Simulation summary

formula; symmetry; case; theory; remark; result
monoclinic HfO2; -; Ta_i defect, charge +2, spin 1/2, about C1 symmetry, nucleus: O with 1 Ta at 2.12 Å and 4 Hf at 2.13 to 2.44 Å, 2.12 Å from the atom with the most spin; r2SCAN on HSE06 geometries; the sign means little, as η is near 1; nuclear quadrupole coupling constant of ¹⁷O 1.95 MHz
α-quartz SiO2; P3_221; Li_i defect, charge 0, spin 1/2, about C1 symmetry, nucleus: O with 2 Si at 1.62 to 1.71 Å, 1.71 Å from the atom with the most spin; r2SCAN on HSE06 geometries; "this charge is never the stable one; its structure isn't quite that of the measured centre"; "nuclear quadrupole coupling constant of ¹⁷O -3.65 MHz; Voronoi spin population of the atom 0.143 electrons"